A Si atom (bonded to 4 N at 1.65 to 1.84 Å; 5.1 Å into the amorphous Si3N4 from the interface at the Ga face (0001) of GaN) in a stack of Si$_3$N$_4$/GaN (polar faces) was studied in HSE06 ΔSCF (remark: atoms' shifts narrowly missed their lab check; one small model of the interface; the frozen core made Si's shifts 12% too large in test molecules), where its silicon 2p binding energy minus its average over the interior of the amorphous Si$_3$N$_4$ layer equals 0.30 eV. the gas-phase dissociation CHF=CH⁺ (rearranged) → C2H2⁺ + F (parent molecule: 2-fluorovinyl radical) was studied in ωB97M-V//ωB97X-D3(BJ) (remark: not checked against measurements), where its reaction energy for dissociation at 0 K equals 4.61 eV. Within LAK on r2SCAN geometries, an O atom (bonded to 1 In, 1 Ga and 2 Zn at 2.03 to 2.12 Å) in amorphous InGaZnO4 (defect-free, quenched sample 2) (remark: such values missed their lab check; a learned potential made the glass) is found to have a ¹⁷O QCC (C_Q) of -2.00 MHz. Within DFT (r2SCAN), O vacancy in the vicinity of the a-SiO$_2$/a-Al$_2$O$_3$ interface (site in the amorphous SiO$_2$ film, 1.7 Å off interface 1, CN = 2 (Si)) (remark: one site in one model; not converged with the cell's size; the same calculation in HSE06 missed its lab check) is found to have an ε(+2/0) − E$_{VBM}$, a-Al$_2$O$_3$ of 1.80 eV.